Calculated properties

According to LAK on r²SCAN geometries, an O atom (bonded to 2 Ga and 1 Zn; 2.87 Å from the defect) at an O vacancy with one H 3.4 Å away (charge +1; as H on metal; the missing O was bonded to 2 Ga and 1 Zn; the metals nearest to the vacant site are Ga at 1.7 Å, Ga at 2.0 Å, Zn at 2.1 Å, Ga at 3.3 Å and Zn at 3.4 Å) in amorphous Ga-Zn-O with Ga:Zn = 2:1 (remark: such values missed their lab check; a learned potential made the glass) has a ¹⁷O quadrupolar coupling constant C_Q of 5.16 MHz.
According to r²SCAN+rVV10 on rescaled rev-vdW-DF2 geometries, interstitial fluorine just below the Si/Ti-terminated (210) surface of TiSi (axes b < c < a, the most weakly bound atom of an adsorbed layer of 10.3 F atoms/nm² (10 per cell), with the others left on the surface, most stable site 2.15 to 4.3 Å deep) (remark: the same calculation in rev-vdW-DF2 missed its lab check on pure metals; reference state: metastable, as a structure with a displaced host atom lies lower) has a ΔE vs. F(ads) of 2.52 eV.
According to rev-vdW-DF2//r²SCAN+rVV10, the reaction Zr* + 4 F* + CH3OH(g) → Zr vacancy + ZrF3(OCH3)(g) + HF(g) at a top Zr atom (originally bonded to 6 F; already out on the surface, 6.4 Å from its lattice site) on fluorinated m-ZrO₂(-111), F areal density 18.0 × 10¹⁴ cm⁻² (rebuilt surface geometry, in-plane cell area 1.33 nm²) (remark: r2SCAN+rVV10 missed its lab check on which materials etch; the surface has many rebuilt forms, and lower ones may exist; the surface is metastable, as it has a lower form) has an overall reaction energy, normalised to the number of atoms removed of 2.35 eV.
According to DFT (PBEsol), the band of the symmetric C-H stretch of CH3 bonded to O (2 modes per cell) at the reacting site after the step O-Hf(OMe)3* → O-HfH(OMe)2* + H2C=O (earlier: Hf(OMe)4 monomer binds at O-H and loses OMe as MeOH) on alpha-cristobalite SiO₂ (101) surface carrying 4.9 × 10¹⁴ single silanols/cm² (lateral cell size 1.6 nm²) (remark: such values missed their lab check in r2SCAN+rVV10; another conformer than in r2SCAN+rVV10; the product may have lower forms) has a harmonic band position averaged over modes with intensities as weights of 2924 1/cm.
At the r²SCAN+rVV10//rev-vdW-DF2 level, the reaction CO* → C* + O* on Si-terminated NbSi2(10-12) precovered with 11.7 O per nm² (simulation cell of 1.53 nm² in the surface plane) (remark: the same calculation in rev-vdW-DF2 missed its lab check on clean surfaces' barriers; the layer has a lower arrangement that the search missed; the surface itself rearranges; may include a further rebuilding of the surface) shows a change in transition-state energy from the clean surface, with both energies relative to the gas of -1.00 eV.
At the PBEsol ΔSCF on r²SCAN geometries level, a complex of Mg on the Al site and N on the O site in rhombohedral LaAlO₃ (charge +2, atom: N with 2 O at 1.46 to 1.51 Å, 1 Al at 1.84 Å and 2 La at 2.42 to 2.66 Å, part of the defect) (remark: such values missed their lab check) shows a N 1s core-level shift with respect to N_O in the -1 charge state of 6.35 eV.
At the RPBE level, Be grain-boundary diffusion in the Σ = 11 (113)[1-10] symmetric tilt GB of FCC Rh (remark: the same calculation in r2SCAN missed its lab check) shows a sum of migration energy along [1-10] and any defect formation energy of 2.26 eV, a sum of migration energy along [33-2] and any defect formation energy of 2.60 eV, an activation energy in the easiest direction minus the bulk value of -0.52 eV and a ΔQ + E_seg for the direction of lowest activation energy, with ΔQ = Qgb − Q_bulk of -0.74 eV.
At the binary-encounter-Bethe (BEB) theory on G0W0 levels//ωB97X-D3(BJ) level, gaseous SbMe2(iPr) (name: isopropyldimethylantimony) (remark: not checked against measurements) shows an electron energy E_max at peak ionization cross section of 66 eV.